First-principles data

Compound  Case  Method  Remark  Quadrupole coupling C_Q of ¹⁷O [MHz]
melt-quenched amorphous InGaZnO4 (quench rate 270 K/ps)  O atom (bonded to 1 In and 2 Ga; 3.17 Å from the defect) at an O vacancy holding one H (charge -1; as H on metal; the missing O was bonded to 2 In and 1 Ga; nearest metals In at 1.8 Å, Ga at 2.1 Å, In at 2.4 Å, In at 3.5 Å and Ga at 3.5 Å)  LAK on r²SCAN geometries  such values missed their lab check; a learned potential made the glass; it may ionize in a larger cell; metals trap two of the electrons, and in HSE06 such forms are almost never as stable as charge +1  4.81